First-principles data

According to PBE+D3(BJ), VSn4S9Se (P3m1) (under biaxial strain of -1.2% in the (0001) plane) has a unit cell dimension a of 3.565 Å, a c lattice constant of 29.13 Å, a crystallographic density Dx of 4.625 g/cm^3, a nearest-neighbor distance averaged over all atoms of 2.534 Å, a minimum distance from V to its nearest neighbors of 2.394 Å and a distance from vanadium to the furthest atom in its first coordination sphere of 2.566 Å.